[r²SCAN] intermetallic PdIn₄ (P4/nbm) (remark: doubtful: it includes the strain energy of another functional's geometry): formation energy from the elements = -0.25 eV atom⁻¹
[GGA-PBEsol] intermetallic LuIrSn (P6̄2m), (101̄0) facet, slab thickness = 6.4 Å: D(E) averaged from about 0.2 eV below to about 0.2 eV above EF = 0.889 states/eV per atom
[GAM] intermetallic TaW₈Mo₃ (C2/m), neutral tungsten-on-molybdenum antisite (next to 1 Mo and 7 W), 36-atom supercell, elemental reference states (remark: doubtful: it includes the strain energy of another functional's geometry): defect formation energy = -0.04 eV
[LDA] Li₃NbO₄ (lithium orthoniobate) (Pmn2₁), (110) facet, slab thickness = 8.5 Å: conduction band minimum below the vacuum level = 1.36 eV
[vdW-DF-cx] Sr₂PtH₆ (strontium platinum hydride) (Cmce), (110) facet, slab thickness = 5.1 Å (remark: doubtful: it includes the strain energy of another functional's geometry): γ_surf = 0.80 J/m2
[r²SCAN] intermetallic Pd₂AgCu₅ (I4/mmm), gallium-for-copper substitution (next to 2 Ag, 6 Cu and 4 Pd), 1 out of 20: energy of substitution = -1.09 eV
[r2SCAN+SOC] TaPd3 (P63/mmc), (0001) surface, 11.5 Å film: γ_surf = 1.82 J/m2
[rev-vdW-DF2] intermetallic Rh₂In₂Sn (P4/mbm): calculated bandgap = 0.00 eV
[vdW-DF-cx] Ag₄TiTe₄ (silver titanium telluride) (I4̄2m), hafnium-for-titanium substitution, 1 out of 4 (remark: doubtful: it includes the strain energy of another functional's geometry): energy of substitution = -0.36 eV
[GGA-PBEsol] Ag₄AlIn₃Se₈ (silver aluminum indium selenide) (C2): formation energy from the elements = -0.42 eV atom⁻¹
[HSE06] intermetallic Pd₄Cu₅ (I4/mmm) (remark: doubtful: it includes the strain energy of another functional's geometry): formation energy from the elements = -0.15 eV atom⁻¹
[HSE03] PbSn₄Se₅ (lead tin selenide) (C2/m), neutral lead-on-selenium antisite (next to 2 Pb and 4 Sn), simulation box of 30 atoms: calculated energy gap between occupied and unoccupied states = 0.000 eV
[PET-MAD-S 1.6 (machine-learned potential)] intermetallic BaCuBi (P6₃/mmc), neutral copper vacancy, 24-atom supercell, elemental reference states: defect formation energy = 0.20 eV
[HSE12+SOC] Cs₂PdS₂ (cesium palladium sulfide) (Cmc2₁): calculated minimum direct energy gap = 2.893 eV
[OFR2] Sn₆AsTe₃S₂ (C2/m): D(E) averaged from about 0.4 eV below to about 0.4 eV above EF = 0.320 states/eV per atom
[GGA-PBEsol] Pd2Ni (I4/mmm), neutral Pd vacancy, 27-atom cell: D(E) averaged from about 0.4 eV below to about 0.4 eV above EF = 1.497 states/eV per atom, spin polarization around the Fermi energy = -46.77 %, net spin magnetization integrated over the cell = 11.93 Bohr magnetons, highest spin magnetic moment among all atomic sites = 0.883 Bohr magnetons